(101) surface of α-cristobalite SiO₂ with Si-CH₃ groups at a coverage of 4.9 nm⁻², surface C atom (bonded to 3 H, and to N of the adsorbate; 1.1 Å above the adsorbate-free surface's top heavy atom) beside reacted NF3 (split into CH3F2N (with CH3 from the slab, with no bond to the surface) and F (on Si)), adsorbed at an areal density of 0.61/nm² by r2SCAN+rVV10 (remark: other products may be lower) -> d(C–H) 1.09 Å, C–N bond length to the adsorbate 1.46 Å